Computed values

Formula & Space group & System & Functional & Result \\
\hline
trigonal Ti3S4Se2 & P3m1, no. 156 & P replacing Se (PSe) (site 2 of 2), 1 in 8 & r2SCAN+SOC & density of states within about 0.4 eV of the Fermi level 0.222 states/eV per atom \\
tetragonal ordered In0.5Al0.5SbAs2 & I-4, no. 82 & - & TM & density of states within about 0.4 eV of the Fermi level 0.451 states/eV per atom \\
half-Heusler ErNiSb & F-43m & Si substituting for Sb, 1 in 8 & mBEEF & density of states within about 0.4 eV of the Fermi level 1.053 states/eV per atom; spin polarisation near the Fermi level -74.84 %; net spin moment of the cell 24.02 μB; largest spin moment on one atom 2.655 μB \\
In4Ga3AlSe8 & P-42m & - & DFT (PBEsol) & density of states within about 0.4 eV of the Fermi level 0.122 states/eV per atom \\
hexagonal Ag3Pd2Mg3 & P-62m, no. 189 & Al replacing Mg (AlMg), 1 in 9 & DFT (PBEsol) & density of states within about 0.4 eV of the Fermi level 0.321 states/eV per atom \\
trigonal Ru3HfSc2 & P-3m1, no. 164 & Ni replacing Ru (NiRu) (next to 1 Hf and 7 Sc), 1 in 18 & DFT (r2SCAN) & density of states within about 0.4 eV of the Fermi level 0.543 states/eV per atom \\
SrAg3Al2 & P6/mmm & Mg substituting for Ag, 1 in 18 & vdW-DF2 & density of states within about 0.4 eV of the Fermi level 0.499 states/eV per atom \\
tetragonal Ag4LaMg5 & P4/mmm, no. 123 & - & r2SCAN+D3(BJ)+SOC & density of states within about 0.4 eV of the Fermi level 0.427 states/eV per atom \\
trigonal Sc3GeS2 & P-3m1, no. 164 & - & SOGGA & density of states within about 0.4 eV of the Fermi level 0.446 states/eV per atom \\
trigonal ordered Hf0.5Zr0.5TaTe4 & P-3m1, no. 164 & - & TM & density of states within about 0.4 eV of the Fermi level 0.475 states/eV per atom \\
BaPd6Ge4 & P-6m2 & - & hybrid DFT (HSE06) & density of states within about 0.4 eV of the Fermi level 0.341 states/eV per atom \\
orthorhombic IrTa & Pmma, no. 51 & W replacing Ta (WTa) (site 1 of 2), 1 in 12 & hybrid DFT (HSE06) & density of states within about 0.4 eV of the Fermi level 0.559 states/eV per atom \\